When MgPd2Al (P4/mmm) is calculated with DFT (r2SCAN), the mean Mg Bader volume is 5.2 Å³, the mean Pd Bader volume is 23.0 Å³ and the mean Al Bader volume is 8.1 Å³.

When the thallium lead uranium sulfide Tl2Pb2US6 (C2/m, no. 12) is calculated with r2SCAN+rVV10, the mean Tl Bader volume is 31.1 Å³, the mean Pb Bader volume is 24.7 Å³, the mean U Bader volume is 17.5 Å³ and the mean S Bader volume is 30.0 Å³.